Relaxed structures from a DFT study of Ru on Ga's site in GaAlAs2 (P-4m2)

They can include metastable forms and reference structures, such as a clean host or a free molecule. Learned potentials proposed many of the starting structures, and made any amorphous part.

A periodic cell (Al12As24Ga11Ru, charge -1, net moment 2 μB), relaxed in HSE06:
48
Lattice="-4.0142 -8.0284 -5.6691 4.0142 -8.0284 5.6691 -8.0284 4.0142 5.6691" pbc="T T T"
Al -2.005 -10.043 -2.821
Al -6.017 -6.02 -2.834
Al -2.011 -6.013 -2.83
As -2.004 -12.067 -1.431
As -6.032 -8.022 -1.416
As -1.993 -8.024 -1.424
As -6.006 -4.006 -1.425
As -1.988 -3.991 -1.43
Ga -0.011 -12.143 0.016
Ga -4.006 -8.018 -0.011
Ga 0 -8.029 0.011
Ga -8.035 -4.012 -0.031
Ga -3.997 -4 -0.008
Ga 0.006 -3.92 0.018
As -0.002 -14.173 1.447
As 0.009 -10.076 1.397
As -4.009 -10.027 1.403
As -8.031 -6.014 1.421
As -4.016 -6.013 1.419
As -0.004 -5.985 1.396
As -8.035 -2.009 1.415
As -4.009 -1.998 1.419
As 0.015 -1.892 1.453
Al -6.009 -10.071 2.829
Al -1.998 -10.039 2.821
Al 1.999 -10.01 2.833
Al -6.029 -6.032 2.836
Al -2.004 -6.022 2.829
Al 1.991 -6.046 2.827
Al -6.025 -1.995 2.826
Al -1.994 -1.998 2.837
As -6.038 -8.052 4.235
As -2.029 -8.035 4.234
As 2.012 -8.024 4.247
As -6.029 -4.011 4.235
As -2.016 -4.018 4.242
As -6.022 0.014 4.238
As -6.024 -12.048 4.251
Ga 0.01 -8.034 5.628
Ga -4.032 -8.03 5.663
Ga -4.021 -4.024 5.671
Ga 0.005 -4.022 5.664
Ga -4.022 -0.002 5.68
As -4.015 -6.028 7.094
As 0.007 -6.037 7.073
As -4.019 -2.016 7.091
Al -1.988 -5.996 8.497
Ru -4.019 -4.017 11.307

A periodic cell (Al12As24Ga11Ru, charge -3, net moment 2 μB), relaxed in HSE06:
48
Lattice="-4.0142 -8.0284 -5.6691 4.0142 -8.0284 5.6691 -8.0284 4.0142 5.6691" pbc="T T T"
Al -5.966 -5.999 -2.858
Al -2.06 -10.074 -2.831
Al -2.058 -5.974 -2.823
As -2 -8.023 -1.456
As -1.995 -12.095 -1.432
As -6.014 -8.013 -1.439
As -6.025 -3.992 -1.421
As -1.976 -3.968 -1.413
Ga -8.022 -8.028 -0.002
Ga -3.995 -8.012 -0.014
Ga -0.02 -8.029 -0.001
Ru -11.996 -4.019 0.001
Ga -8.076 -3.988 -0.043
Ga -4.002 -3.975 -0.017
Ga -0.021 -12.129 0.061
Ga 0.005 -3.939 0.065
As 0.014 -14.126 1.431
As -4.012 -10.032 1.39
As -0.003 -10.048 1.384
As -8.056 -6.007 1.42
As -4.018 -5.995 1.412
As -0.007 -6.017 1.396
As -8.057 -2 1.437
As -3.998 -1.993 1.429
As 0.003 -1.942 1.432
Al -6.007 -10.085 2.834
Al -2.001 -10.029 2.82
Al 1.98 -9.98 2.847
Al -6.04 -6.038 2.825
Al -2.006 -6.042 2.833
Al -6.024 -1.98 2.822
Al -1.956 -2.008 2.825
Al 1.984 -6.105 2.85
As -6.051 -12.04 4.234
As -6.057 -8.048 4.233
As -6.035 -4.011 4.225
As -2.029 -4.032 4.242
As -6.027 0.023 4.241
As -2.02 -8.041 4.251
As 2.102 -8.049 4.268
Ga 0.082 -8.041 5.603
Ga -4.041 -8.031 5.66
Ga -4.029 -4.04 5.678
Ga 0.007 -4.046 5.662
As 0.023 -6.054 7.076
As -4.027 -6.037 7.105
As -4.025 -2.017 7.089
Al -1.979 -5.971 8.502

A periodic cell (Al12As24Ga11Ru, charge -2, net moment 1 μB), relaxed in HSE06 with forces of up to 0.12 eV/Å left:
48
Lattice="-4.0142 -8.0284 -5.6691 4.0142 -8.0284 5.6691 -8.0284 4.0142 5.6691" pbc="T T T"
Al -2.035 -10.047 -2.815
Al -5.991 -5.997 -2.832
Al -2.032 -5.981 -2.81
As -1.99 -12.074 -1.432
As -6.034 -8.009 -1.418
As -1.991 -8.014 -1.428
As -6.02 -3.988 -1.413
As -1.977 -3.968 -1.407
Ga -0.013 -12.151 0.048
Ga -4.004 -8.01 -0.01
Ga -0.006 -8.028 0.014
Ga -8.075 -3.999 -0.04
Ga -3.999 -3.979 -0.007
Ga 0.009 -3.904 0.054
As 0.014 -10.067 1.392
As -4.005 -10.027 1.397
As -8.052 -6.005 1.425
As -4.017 -6 1.42
As -0.004 -5.994 1.395
As -8.054 -2.001 1.423
As -4 -1.984 1.429
As 0.018 -1.88 1.44
As 0.009 -14.158 1.465
Al -6.009 -10.083 2.824
Al -1.99 -10.033 2.818
Al 1.999 -9.999 2.833
Al 1.985 -6.063 2.833
Al -6.041 -6.033 2.831
Al -2 -6.022 2.83
Al -6.031 -1.982 2.82
Al -1.965 -1.992 2.833
As -6.053 -12.051 4.233
As -6.053 -8.055 4.228
As -2.018 -8.033 4.238
As 2.058 -8.033 4.233
As -6.035 -4.007 4.227
As -2.014 -4.016 4.244
As -6.033 0.026 4.237
Ga -4.038 -8.033 5.648
Ga 0.058 -8.033 5.606
Ga -4.023 -4.026 5.665
Ga 0.018 -4.032 5.661
Ga -4.028 0.007 5.676
As -4.016 -6.033 7.085
As 0.024 -6.045 7.073
As -4.025 -2.012 7.085
Al -1.981 -5.984 8.486
Ru -4.011 -3.997 11.308

A periodic cell (Al12As24Ga11Ru, charge -2, net moment 3 μB), relaxed in HSE06:
48
Lattice="-4.0142 -8.0284 -5.6691 4.0142 -8.0284 5.6691 -8.0284 4.0142 5.6691" pbc="T T T"
Al -5.979 -5.989 -2.858
Al -2.039 -10.061 -2.843
Al -2.036 -5.975 -2.841
As -2.001 -8.016 -1.459
As -1.993 -12.064 -1.425
As -6.018 -8.016 -1.445
As -6.009 -3.994 -1.417
As -1.973 -3.987 -1.412
Ga -0.016 -12.084 0.046
Ga -8.023 -8.026 -0.004
Ga -4.001 -8.014 -0.025
Ga -0.019 -8.022 0
Ga -8.05 -3.997 -0.041
Ga -3.992 -3.986 -0.01
Ga 0.005 -3.964 0.053
As 0.016 -14.066 1.426
As -4.009 -10.02 1.396
As -0.001 -10.033 1.397
As -8.038 -6.009 1.414
As -4.013 -6.007 1.414
As -0.005 -6.018 1.405
As -8.039 -2.002 1.423
As -4.005 -1.99 1.422
As 0.007 -1.979 1.429
Al -6.002 -10.066 2.844
Al -2.001 -10.027 2.823
Al 1.983 -10.003 2.848
Al 1.987 -6.064 2.849
Al -6.032 -6.024 2.828
Al -2.005 -6.027 2.834
Al -6.021 -1.987 2.824
Al -1.969 -2.018 2.821
As -6.028 -12.038 4.242
As -6.05 -8.031 4.238
As -2.035 -8.032 4.249
As 2.034 -8.037 4.244
As -6.03 -4.006 4.236
As -6.029 0.011 4.247
As -2.025 -4.022 4.253
Ga 0.035 -8.029 5.611
Ru -8.02 -12.036 5.664
Ga -4.043 -8.023 5.667
Ga -4.025 -4.025 5.686
Ga 0.011 -4.026 5.662
As -4.02 -6.029 7.11
As 0.015 -6.039 7.074
As -4.018 -2.006 7.097
Al -1.977 -5.986 8.512

A periodic cell (Al12As24Ga11Ru, charge +1), relaxed in DD-RSH-CAM with forces of up to 0.12 eV/Å left:
48
Lattice="-4.0142 -8.0284 -5.6691 4.0142 -8.0284 5.6691 -8.0284 4.0142 5.6691" pbc="T T T"
Ru -4.012 -8.033 -5.641
Al -6.049 -6.055 -2.848
As -2.03 -4.044 -1.458
As -2.02 -12.039 -1.444
As -6.015 -8.043 -1.433
As -2.009 -8.042 -1.426
As -6.044 -4.04 -1.448
Ga -4.015 -8.048 0.007
Ga -8.044 -4.039 0.013
Ga -4.032 -4.037 -0.012
As -0.005 -1.97 1.347
As -0.013 -14.117 1.366
As -4.025 -10.056 1.445
As 0.018 -10.056 1.441
As -8.019 -6.044 1.425
As -4.002 -6.035 1.415
As 0.025 -6.033 1.443
As -8.02 -2.016 1.404
As -4.019 -2.029 1.412
Al -2.005 -10.054 2.833
Al -6.05 -10.04 2.836
Al -10.03 -6.011 2.81
Al -6.006 -6.03 2.823
Al -1.999 -6.03 2.828
Al -10.023 -2.049 2.803
Al -6.022 -2.03 2.82
Al -2.018 -2.001 2.814
As -6.003 -8.038 4.225
As -1.969 -8.043 4.229
As -6.023 -4.028 4.226
As -1.998 -4.014 4.213
As -6.019 -0.022 4.221
As -6.122 -12.053 4.305
As 2.108 -8.043 4.317
Ga -8.019 -8.029 5.617
Ga -4.01 -4.022 5.642
Ga -8.035 -0.034 5.614
Ga -3.989 -8.039 5.652
Ga 0.014 -8.033 5.703
Ga -8.018 -4.027 5.663
Ga -0.009 -4.011 5.665
Ga -4.014 -0.009 5.656
As -4.012 -6.028 7.068
As -0.032 -6.007 7.103
As -4.012 -2.021 7.069
Al -5.985 -6.045 8.503
Al -2.047 -6.04 8.511
Al -5.979 -2.007 8.509

A periodic cell (Al12As24Ga11Ru, net moment 1 μB), relaxed in DD-RSH-CAM:
48
Lattice="-4.0142 -8.0284 -5.6691 4.0142 -8.0284 5.6691 -8.0284 4.0142 5.6691" pbc="T T T"
Ru -4.002 -8.017 -5.654
Al -2.007 -10.025 -2.811
Al -6.034 -6.017 -2.808
Al -2 -6.014 -2.815
As -1.995 -12.051 -1.428
As -6.026 -8.017 -1.409
As -1.995 -8.019 -1.413
As -6.071 -4.003 -1.412
As -2.019 -3.992 -1.424
Ga -4.004 -12.041 0
Ga -4.008 -8.015 0.007
Ga -8.12 -4.01 -0.01
Ga -4.037 -3.999 0.003
Ga -0.009 -3.938 0.004
As 0.018 -10.065 1.414
As -4.003 -10.031 1.422
As -8.046 -6.012 1.428
As -4.013 -6.007 1.431
As 0.012 -5.987 1.425
As -8.046 -1.997 1.411
As -4.012 -1.997 1.434
As -0.005 -14.138 1.466
As -0.007 -1.906 1.457
Al -6.032 -10.032 2.795
Al -1.991 -10.042 2.83
Al -6.029 -6.02 2.829
Al -1.997 -6.018 2.835
Al -6.037 -1.995 2.821
Al -2.015 -1.993 2.86
As -6.137 -12.037 4.202
As -6.017 -8.043 4.219
As -1.948 -8.035 4.231
As 2.137 -8.025 4.227
As -6.029 -4.006 4.223
As -2.005 -4.016 4.24
As -6.044 0.018 4.223
Ga -3.989 -8.036 5.633
Ga -8.013 -8.101 5.669
Ga 0.09 -8.03 5.658
Ga -8.018 -4.005 5.681
Ga -4.021 -4.02 5.651
Ga -4.037 0.021 5.658
As -4.015 -6.037 7.061
As 0.01 -6.022 7.089
As -4.018 -1.999 7.054
Al -5.999 -6.025 8.484
Al -2.017 -6.021 8.467
Al -5.995 -1.997 8.486

A periodic cell (Al12As24Ga11Ru, charge -1, net moment 2 μB), relaxed in DD-RSH-CAM:
48
Lattice="-4.0142 -8.0284 -5.6691 4.0142 -8.0284 5.6691 -8.0284 4.0142 5.6691" pbc="T T T"
Al -2.005 -10.045 -2.818
Al -6.021 -6.018 -2.831
Al -2.008 -6.011 -2.828
As -2.001 -12.07 -1.436
As -6.032 -8.022 -1.419
As -1.993 -8.024 -1.43
As -6.008 -4.005 -1.429
As -1.986 -3.989 -1.436
Ga -0.01 -12.15 0.018
Ga -4.005 -8.019 -0.011
Ga 0 -8.027 0.009
Ga -8.039 -4.014 -0.033
Ga -3.996 -3.998 -0.009
Ga 0.006 -3.915 0.019
As 0.007 -10.078 1.396
As -4.006 -10.028 1.408
As -8.031 -6.014 1.429
As -4.016 -6.011 1.422
As -0.007 -5.983 1.4
As -8.035 -2.008 1.417
As -4.009 -1.999 1.428
As -0.002 -14.174 1.462
As 0.015 -1.892 1.464
Al -6.008 -10.073 2.827
Al -1.996 -10.039 2.821
Al 1.995 -10.007 2.831
Al -6.027 -6.032 2.837
Al -2.007 -6.023 2.829
Al 1.988 -6.047 2.824
Al -6.027 -1.996 2.826
Al -1.994 -1.999 2.841
As -6.024 -12.047 4.242
As -6.041 -8.053 4.228
As -2.026 -8.035 4.231
As 2.013 -8.022 4.236
As -6.026 -4.011 4.231
As -2.019 -4.02 4.238
As -6.025 0.016 4.231
Ga 0.015 -8.037 5.624
Ga -4.033 -8.028 5.66
Ga -4.021 -4.026 5.675
Ga 0.005 -4.02 5.662
Ga -4.024 0 5.679
As -4.015 -6.032 7.104
As 0.009 -6.038 7.072
As -4.019 -2.014 7.095
Al -1.983 -5.993 8.495
Ru -4.018 -4.015 11.315

A periodic cell (Al12As24Ga11Ru, charge -3, net moment 2 μB), relaxed in DD-RSH-CAM:
48
Lattice="-4.0142 -8.0284 -5.6691 4.0142 -8.0284 5.6691 -8.0284 4.0142 5.6691" pbc="T T T"
Al -5.969 -6.004 -2.854
Al -2.054 -10.074 -2.824
Al -2.049 -5.975 -2.817
As -2.005 -8.024 -1.458
As -1.995 -12.099 -1.434
As -6.006 -8.014 -1.44
As -6.028 -3.991 -1.434
As -1.978 -3.964 -1.417
Ga -8.014 -8.023 0.001
Ga -3.992 -8.012 -0.002
Ga -0.018 -8.027 -0.006
Ru -12.007 -4.019 0.005
Ga -8.07 -3.993 -0.038
Ga -4.008 -3.973 -0.019
Ga -0.012 -12.119 0.053
Ga 0.01 -3.951 0.058
As 0.019 -14.106 1.441
As -4.009 -10.039 1.395
As -0.005 -10.044 1.384
As -8.054 -6.005 1.43
As -4.02 -5.987 1.412
As -0.013 -6.022 1.4
As -8.055 -2.006 1.438
As -4.001 -1.998 1.437
As 0.006 -1.963 1.442
Al -6.006 -10.084 2.828
Al -2 -10.024 2.819
Al 1.976 -9.978 2.841
Al 1.981 -6.102 2.842
Al -6.036 -6.037 2.825
Al -2.012 -6.045 2.832
Al -6.026 -1.981 2.824
Al -1.96 -2.006 2.83
As -6.039 -12.039 4.23
As -6.047 -8.049 4.225
As -2.013 -8.04 4.247
As -6.034 -4.012 4.218
As -2.037 -4.034 4.231
As -6.022 0.022 4.235
As 2.073 -8.044 4.259
Ga 0.071 -8.044 5.619
Ga -4.032 -8.031 5.664
Ga -4.033 -4.039 5.679
Ga -0.002 -4.045 5.658
As -4.026 -6.035 7.109
As 0.024 -6.048 7.079
As -4.026 -2.015 7.088
Al -1.978 -5.973 8.5

A periodic cell (Al12As24Ga11Ru, charge -2, net moment 1 μB), relaxed in DD-RSH-CAM with forces of up to 0.13 eV/Å left:
48
Lattice="-4.0142 -8.0284 -5.6691 4.0142 -8.0284 5.6691 -8.0284 4.0142 5.6691" pbc="T T T"
Al -2.043 -10.05 -2.819
Al -5.993 -5.995 -2.831
Al -2.03 -5.979 -2.809
As -1.987 -12.074 -1.437
As -6.033 -8.011 -1.423
As -1.992 -8.015 -1.436
As -6.023 -3.988 -1.416
As -1.974 -3.967 -1.411
Ga -0.012 -12.149 0.047
Ga -4.003 -8.012 -0.012
Ga -0.006 -8.029 0.011
Ga -8.075 -4.001 -0.038
Ga -3.998 -3.977 -0.009
Ga 0.009 -3.91 0.057
As 0.013 -10.067 1.393
As -4.003 -10.028 1.404
As -8.054 -6.007 1.434
As -4.017 -5.999 1.422
As -0.006 -6 1.402
As -8.055 -2 1.425
As -3.999 -1.986 1.438
As 0.017 -1.885 1.432
As 0.009 -14.145 1.473
Al -6.008 -10.086 2.824
Al -1.988 -10.033 2.819
Al 1.995 -9.997 2.835
Al 1.983 -6.066 2.835
Al -6.04 -6.032 2.831
Al -2.002 -6.022 2.831
Al -6.032 -1.982 2.82
Al -1.959 -1.995 2.831
As -6.051 -12.051 4.23
As -6.055 -8.055 4.221
As -2.015 -8.033 4.234
As 2.059 -8.034 4.232
As -6.031 -4.006 4.223
As -2.017 -4.016 4.24
As -6.037 0.026 4.23
Ru -8.021 -12.012 5.644
Ga -4.038 -8.032 5.646
Ga 0.06 -8.037 5.605
Ga -4.023 -4.028 5.67
Ga 0.018 -4.031 5.659
Ga -4.03 0.01 5.674
As -4.017 -6.037 7.095
As 0.025 -6.045 7.074
As -4.026 -2.008 7.09
Al -1.977 -5.982 8.486

A periodic cell (Al12As24Ga11Ru, charge -2, net moment 3 μB), relaxed in DD-RSH-CAM:
48
Lattice="-4.0142 -8.0284 -5.6691 4.0142 -8.0284 5.6691 -8.0284 4.0142 5.6691" pbc="T T T"
Al -5.98 -5.986 -2.854
Al -2.04 -10.065 -2.837
Al -2.035 -5.97 -2.835
As -1.999 -8.015 -1.466
As -1.991 -12.068 -1.429
As -6.018 -8.015 -1.449
As -6.011 -3.993 -1.418
As -1.972 -3.983 -1.415
Ga -0.015 -12.087 0.047
Ga -8.025 -8.025 -0.006
Ga -3.999 -8.013 -0.027
Ga -0.018 -8.021 -0.003
Ga -8.052 -3.997 -0.039
Ga -3.992 -3.985 -0.009
Ga 0.006 -3.962 0.055
As 0.017 -14.06 1.442
As -4.006 -10.019 1.399
As -0.003 -10.033 1.397
As -8.041 -6.009 1.422
As -4.015 -6.007 1.418
As -0.007 -6.016 1.408
As -8.041 -2 1.429
As -4.003 -1.99 1.431
As 0.007 -1.985 1.444
Al -5.999 -10.066 2.838
Al -2 -10.028 2.823
Al 1.978 -10.002 2.843
Al 1.984 -6.064 2.845
Al -6.033 -6.025 2.828
Al -2.006 -6.027 2.834
Al -6.023 -1.987 2.824
Al -1.968 -2.021 2.827
As -6.02 -12.038 4.227
As -6.052 -8.034 4.23
As -2.034 -8.031 4.243
As 2.029 -8.037 4.229
As -6.028 -4.006 4.23
As -6.031 0.013 4.239
As -2.028 -4.024 4.251
Ga 0.036 -8.032 5.609
Ru -8.018 -12.036 5.665
Ga -4.044 -8.023 5.665
Ga -4.026 -4.027 5.69
Ga 0.011 -4.026 5.661
As -4.02 -6.034 7.117
As 0.02 -6.041 7.076
As -4.018 -2.003 7.101
Al -1.972 -5.986 8.506
